## Fe-Cu compound FeCu7 (space group Fm-3m)
HSE results
remark: not the ground state
theoretical band gap Eg: 0.00 eV

## Sn2Ge2SSe3 (space group Cmmm)
r²SCAN results
formation energy per atom: -0.24 eV per atom